Simulation summary

| Formula | Space group | System | Theory | Remark | Result |
|---|---|---|---|---|---|
| amorphous ternary oxide containing gallium and zinc in a mole ratio of 5 to 1 | - | O atom (bonded to 2 Ga and 1 Zn; 2.48 Å from the defect) at interstitial H (charge -1; as H on metal; nearest metals Ga at 1.6 Å, Ga at 2.1 Å, Ga at 2.5 Å, Ga at 3.0 Å and Ga at 3.7 Å) | r²SCAN | such values missed their lab check; a learned potential made the glass; usually not the lowest form at this charge; includes a lasting rearrangement of the glass | ¹⁷O NMR quadrupolar coupling parameter C_Q 5.13 MHz; EFG tensor asymmetry 0.39 |
| hydroxylated α-Al2O3(0001), with 15.3 bridging OH per nm² | - | O atom (in a molecule with no bond to the surface; bonded to H and C; donating an H bond to O) of intact adsorbed tBuCOOH, coverage 0.73 per nm² | HSE06 ΔSCF on r²SCAN+rVV10 geometries | - | binding energy Eb of the oxygen 1s level with respect to the vacuum level of the surface without adsorbates (calibrated to one measured line) 537.35 eV; O 1s relative binding energy (substrate line set to zero) 3.19 eV |
| the gas-phase oxygen transfer Ir(hfac)(CO) + N2O → IrO(hfac)(CO) + N2 | - | hfac: hexafluoroacetylacetonate | ωB97X-D3(BJ) | - | ΔS‡(298 K, 1 bar) from separated reactants on the triplet surface -147.9 J/(mol K); zero-point energy contribution to the activation enthalpy relative to the separated reactants on the triplet pathway -4.5 kJ/mol |
| tetragonal WSi₂(110)/TiN(111) CSL heterointerface (N-terminated TiN) with interstitial C | - | 1 solute per 0.71 nm², 4:9 surface unit cell match, twist angle 0.2°, TiN strain 1.2% and 0.4% | RPBE | the same calculation in r2SCAN missed its lab check; an idealized interface, with no sites tried inside the TiN; the fracture surfaces are metastable | Rice-Wang change in cleavage work per impurity atom (negative when embrittling), impurity left on the WSi₂ side of the cleaved interface -0.84 eV |
| 2H-MoTe₂:V (P63/mmc, [V] = 4.1×10²⁰ cm⁻³, 3.12% of Mo sites) | - | bulk layered host at its undoped r2SCAN+rVV10 lattice constants, regularly spaced neutral dopants, without spin-orbit effects | LAK on r²SCAN+rVV10 geometries | the same calculation in HSE06 missed its lab check | calculated shift in band-gap energy when the undoped host is given as many holes, balanced by a uniform negative background charge 0.000 eV |
| the reaction AlH2(acac)* → AlH2* + acac* on Al-terminated NiAl(100) | - | acac: acetylacetonate | rev-vdW-DF2 | this method missed its lab check | transition-state energy relative to the gas-phase reactant -2.76 eV |
| the first transition state in the aqueous cleavage of the Ga-O bond of Ga(OH)2(H2O)-OSi(OH)3 (a cluster model of a silicate of Ga) by H2O2 (keeping its O-O bond) | - | 3 further explicit waters, etchant at 1 mol/L, a path on which the metal first binds the new group; at this point: Ga-O forms | ωB97M-V/SMD//B3LYP-D4 | - | Wiberg index of the scissile Ga–O bond to the leaving group 0.58; IAO atomic charge at the Ga centre 1.36 e; intrinsic atomic orbital (IAO) charge of the departing oxygen -1.00 e; Ga-O Wiberg bond order (forming bond) 0.10 |
| the reaction NH2* + O* → NH* + OH* on Al/Cu-terminated θ-CuAl2(101) | - | - | optB88-vdW//rev-vdW-DF2 | the same calculation in rev-vdW-DF2 missed its lab check | activation energy Ea (reference: reactants adsorbed separately) 1.36 eV |
| the gas-phase protolysis Ru(C2H5)Cp(CO)2 + CH3SH → Ru(C2H5)(CH3S)(CO)2 + CpH | - | - | ωB97X-D3(BJ) | - | Ru-S bond length in the first product (bond formed by the reaction) 2.29 Å; Mayer's bond order for the new ruthenium-sulfur bond in the first-listed product 1.01; Hirshfeld atomic charge of ruthenium in product 1 0.29 e; new H–C bond length in the second product 1.11 Å; BO_Mayer(H–C) of the new bond in product 2 0.92 |
| wurtzite ZnO with Cd on 25% of the cation sites | - | (0001) film at +3% biaxial strain, one quasi-random Zn36Cd12O48 cell, uniform polarization reversal through the layered hexagonal structure | LDA | not checked against measurements | barrier height for polarization switching 112.6 meV per formula unit; ΔE(reversed − initial), same dopant site occupancy 0.6 meV per formula unit; Ps along c (ΔP/2) 67.6 μC cm⁻² |
| interstitial O₂ molecule in a-GaZnO with Ga:Zn = 1:2 | - | EF at the CBM, relative to O₂ gas | HSE | a learned potential made the glass; not checked against measurements, and a related check on crystals missed; without dispersion | σ(E_f) across void-adjacent sites for q = 0 0.33 eV; σ(E_f) across void-adjacent sites for q = -1 0.39 eV; σ(E_f) across void-adjacent sites for q = -2 0.37 eV |
| carborundum (SiC) | #186 | PKA on the Si sublattice, 4H polytype, PKA on one of the inequivalent sites, coordinated by 4 C, 192-atom supercell at 0 K, recoil direction about 3° from [0001] and 3° from the direction to a bonded neighbor, impact parameter 0.1 Å with the C atom 1.9 Å ahead | r²SCAN molecular dynamics | not checked against measurements; from the kinematics of one head-on collision with a free atom | minimum hydrogen ion kinetic energy to reach the recoil threshold for any stable defect 441 eV; minimum helium ion kinetic energy to reach the recoil threshold for any stable defect 135 eV; minimum boron ion kinetic energy to reach the recoil threshold for any stable defect 73.5 eV; minimum fluorine ion kinetic energy to reach the recoil threshold for any stable defect 61.3 eV; minimum argon ion kinetic energy to reach the recoil threshold for any stable defect 60.9 eV; minimum arsenic ion kinetic energy to reach the recoil threshold for any stable defect 74.4 eV |